First-principles data

HSE06 predicts that a missing Si atom near the SiO2/4H-SiC(11-20) interface (0.7 Å deep in the 4H-SiC at interface 1, bonded to 3 C atoms and 1 O atoms) (remark: one site in one model; this method missed its lab check) has an isotropic C-13 hyperfine coupling of the atom with the most spin (charge state -3) of 100.6 MHz.